First-principles data

According to DFT (PBEsol), the hafnium chromium nitride HfCrN2 (space group No. 187) has a density of 10.75 g/cm³, a mean distance to the nearest neighbour of 2.129 Å, a lattice constant a of 2.994 Å, a lattice constant c of 5.143 Å and a mean distance from the Cr site to its 6 nearest neighbours of 2.103 Å. According to MACE-MPA-0 (machine-learned potential), Ge5Si7 (space group No. 156) has a lowest optical phonon at the zone centre (negative if imaginary) of 52.60 cm⁻¹.